According to PBEsol, hexagonal ZrCrGe in P-62m has a DOS within ~0.2 eV of E_F of 0.449 states/eV per atom, a spin polarization near E_F of 13.96 %, a Hill-averaged shear modulus G_H of 88.89 GPa, an E_VRH of 222.5 GPa, an elastic stiffness coefficient c11 of 274.1 GPa and an elastic stiffness coefficient c12 of 90.20 GPa. According to PBEsol, the (1 1 0) facet of tetragonal VTaNbC3 in I4mm (slab thickness = 6.5 Å) has a DOS within ~0.2 eV of E_F of 0.523 states/eV per atom. At the r2SCAN level, the (1 1 0) facet of tetragonal Rh8Cu in I4/mmm (slab thickness = 22.6 Å) shows a DOS within ~0.2 eV of E_F of 1.665 states/eV per atom. At the PBEsol level, the (0 0 1) facet of orthorhombic iron monoaluminide in Imma (slab thickness = 16.3 Å) (remark: doubtful: the cells may differ in a second way, such as a distortion that only some of them made, so their differences needn't come from the stated change) shows a DOS within ~0.2 eV of E_F of 0.897 states/eV per atom. According to BEEF-vdW, monoclinic Nb2NiAs in P21/m has a DOS within ~0.2 eV of E_F of 0.644 states/eV per atom. According to HSE12s, a (001)-oriented film of Ti2Co (roughly 10 Å in thickness, a {100} face of the cubic parent, outermost titanium substituted with niobium) has a DOS within ~0.2 eV of E_F of 0.538 states/eV per atom, a spin polarization near E_F of -30.41 % and a largest local magnetic moment (spin contribution) of 1.934 Bohr magnetons. According to PBEsol, a (100)-oriented film of Hf5In2 (roughly 13 Å in thickness, a {211} face of the cubic parent, outermost hafnium substituted with zirconium) has a DOS within ~0.2 eV of E_F of 1.158 states/eV per atom. According to HSE06, the (110) surface of Zr5Ru in P4/mmm (4.6 Å film) has a DOS within ~0.2 eV of E_F of 0.887 states/eV per atom. At the HSE06 level, the (1 0 0) facet of tetragonal BaAuIn3 in I4mm (slab thickness = 9.5 Å) shows a DOS within ~0.2 eV of E_F of 0.460 states/eV per atom. At the LDA level, the (010) surface of Sr2N2Cl in C2/c (4.1 Å film) shows a DOS within ~0.2 eV of E_F of 0.430 states/eV per atom. According to PBEsol, the (0 1 0) facet of monoclinic AgGa4Al3 in C2/m (slab thickness = 5.8 Å) has a DOS within ~0.2 eV of E_F of 0.388 states/eV per atom. At the HSE12s level, the (10-10) facet of hexagonal YSc2Al6 in P6/mmm (slab thickness = 13.4 Å) shows a DOS within ~0.2 eV of E_F of 0.447 states/eV per atom. At the r2SCAN level, the (0 1 0) facet of orthorhombic TaIr5 in Cmmm (slab thickness = 17.4 Å) shows a DOS within ~0.2 eV of E_F of 0.769 states/eV per atom. At the PBEsol level, a (10-10)-oriented film of Fe2Ge (roughly 11 Å in thickness, outermost Fe sites occupied by Ni) shows a DOS within ~0.2 eV of E_F of 0.826 states/eV per atom, a spin polarization near E_F of -56.88 % and a largest local magnetic moment (spin contribution) of 2.522 Bohr magnetons. At the r2SCAN level, the (1 0 0) facet of CuAl2-type AgIn2 (slab thickness = 6.8 Å) (remark: doubtful) shows a DOS within ~0.2 eV of E_F of 0.420 states/eV per atom. At the PBEsol level, the (1 1 0) facet of cubic MgPtIn in F-43m (slab thickness = 6.7 Å) (remark: doubtful) shows a DOS within ~0.2 eV of E_F of 0.472 states/eV per atom.